DFT results

With optB88-vdW//rev-vdW-DF2, we obtain for cyclo[CH(CH2CH3)CH2CH2CH2CH2CH2] adsorbed on Mo(321) (remark: the same calculation in rev-vdW-DF2 missed its lab check on binding energies) an adsorption Gibbs free energy ΔG_ads(T, p) at T = 200 °C and p = 10 Pa, harmonic approximation of 0.24 eV, an adsorption Gibbs free energy ΔG_ads(T, p) at T = 300 °C and p = 10 Pa, harmonic approximation of 0.51 eV and an adsorption Gibbs free energy ΔG_ads(T, p) at T = 400 °C and p = 10 Pa, harmonic approximation of 0.77 eV.

With r2SCAN+rVV10, we obtain for the reaction Hf(NMe2)4 → Hf(NMe2)3* + NMe2* (Hf(NMe2)4 = tetrakis(dimethylamido)hafnium) at a full inhibitor layer of (dimethylamino)trimethylsilane (bound by SiMe3(NMe2) → SiC5H14N* + ½ H2; 2.0 per nm²) on bare W(110) (1.48 nm² cell) (remark: an unconfirmed saddle; other bonds change too; the inhibitors move aside, over an unknown barrier) an atoms-in-molecules (AIM) charge of the reacting W atom at the transition state of 0.34 e, an atoms-in-molecules (AIM) charge of the reacting Hf atom at the transition state of 2.34 e and an atoms-in-molecules (AIM) charge of the reacting N atom at the transition state of -1.16 e.

With DFT-r2SCAN, we obtain for O-doped layered hexagonal Al₀.₈₃Sc₀.₁₇N, held flat, with O on 6.25% of anion sites and 2.08% of cation sites vacant for compensation (unstressed, disorder represented by a single Al₃₉Sc₈N₄₅O₃ quasirandom cell) (remark: not checked against measurements) a lattice parameter a of 3.363 Å and a c lattice parameter of 4.208 Å.

Calculations on the reaction PH3(g) + CH3* → PH2* + CH4(g) (exchange with a surface group; the molecule's H atom bonds to the surface group's C atom, and the rest of the molecule stays on the surface) at a surface Al atom on otherwise bare AlAs(110) (H on an adjacent As, 1.36 nm² surface cell) with r2SCAN+rVV10 yield a Bader partial charge of the reacting aluminum atom at the transition state of 2.17 e, a Bader partial charge of the reacting carbon atom at the transition state of -0.67 e, a Bader partial charge of the reacting phosphorus atom at the transition state of 0.51 e and a Bader partial charge of the reacting hydrogen atom at the transition state of 0.22 e.